Computed values

γ-GeTe by LDA+SOC → calculated electronic band gap 0.35 eV [measured: GeTe (amorphous): optical gap 0.7 eV (298 K, Tauc extrapolation, optical absorption)]
HfTa<sub>2</sub>Mo<sub>2</sub>C<sub>5</sub> in C2/m, +4.5% shear deformation between [100] and [010] by r2SCAN → DOS within ~0.2 eV of E<sub>F</sub> 0.293 states/eV per atom